Q: What does PBE give for MgMnZnN3 (space group Cc) (no spin)?
A: The V/N is 12 A^3/atom.

Q: What does PBE give for ZrTa2Nb2N5 (space group R3m)?
A: The E_f is -1.1 eV atom⁻¹.

Task: estimate the r2SCAN result for YLaO3 (space group P3m1, trigonal).
Answer: mass density 6.112 g/cm^3, mean nearest-neighbor separation 2.329 angstrom, cell parameter a 3.801 angstrom, unit-cell parameter c 5.990 angstrom and average distance from the Y site to its 4 nearest neighbors 2.237 angstrom

Task: estimate the PBE result for TiSTe (space group P3m1, trigonal).
Answer: density of states within about 0.4 eV of the Fermi energy 0.446 states/eV per atom